DFT results

r²SCAN on HSE06 geometries run on ordered Hf₀.₅Zr₀.₅O₂ (Pc), aluminum–nitrogen defect pair (Al_Hf–N_O), polar orthorhombic phase, Hf and Zr in alternate (001) planes, charge +1, spin 1/2, on the O site with 2 Hf and 1 Zr at a mean 2.11 Å, about C1 symmetry, nucleus: O with 2 Zr at 2.03 to 2.15 Å and 1 Hf at 2.09 Å, 2.61 Å from the atom with the most spin finished: electric quadrupole interaction constant eQV_zz/h of O-17 = 1.52 MHz, atomic spin population (Voronoi partitioning) = 0.032 electrons
r²SCAN on HSE06 geometries run on hafnon (hafnium(IV) silicate), phosphorus–titanium defect pair (P_Si–Ti_Hf), charge -1, spin 1, about Cs symmetry, nucleus: O with 1 Si at 1.60 Å, 1 Hf at 2.16 Å and 1 Ti at 2.19 Å, 2.19 Å from the atom with the most spin, mean of 2 alike finished: electric quadrupole interaction constant eQV_zz/h of O-17 = -2.63 MHz, atomic spin population (Voronoi partitioning) = 0.022 electrons
r²SCAN on HSE06 geometries run on indium monophosphide, oxygen–oxygen defect pair (O_P–O_P), charge +1, spin 1/2, about Cs symmetry, nucleus: O with 3 In at 2.21 Å, part of the defect, 3.05 Å from the atom with the most spin (remark: this charge is never the stable one) finished: electric quadrupole interaction constant eQV_zz/h of O-17 = 4.75 MHz, atomic spin population (Voronoi partitioning) = 0.057 electrons
PBEsol on HSE06 geometries run on monoclinic HfO2 (P21/c), C on O's site next to Sn on Hf's site, charge +1, spin 1/2, on the O site with 3 Hf at a mean 2.08 Å, about C1 symmetry, nucleus: O with 1 C at 1.41 Å and 2 Hf at 2.13 to 2.22 Å, 1.41 Å from the atom with the most spin (remark: this charge is never the stable one; the sign means little, as η is near 1) finished: electric quadrupole interaction constant eQV_zz/h of O-17 = -7.36 MHz